Calculated properties

[r2SCAN+rVV10] SiGe3C4 (P-43m), Bi substituting for Si, 1 in 4 (remark: doubtful: the moment doesn't fit the electron count, so bands are partly filled on this k-mesh): theoretical widest DOS gap near the Fermi level E_F = 1.708 eV, theoretical energy of the lowest unoccupied state relative to the highest occupied state = 0.000 eV
[DFT (LDA)] β-GaS (P63/mmc, No. 194), free-standing 2D crystal, 3-layer slab (remark: doubtful): CBM effective mass = 0.19 m0
[DFT (PBEsol)] orthorhombic Si5C (Imm2, No. 44): DOS near E_F (about ±0.4 eV) = 0.086 states/eV per atom
[DFT (PBE)] orthorhombic ordered Sn0.5Ge0.5Se (Cmc21, No. 36), (110)-oriented surface, 12.5 Å thin film: surface formation energy = 0.17 J m-2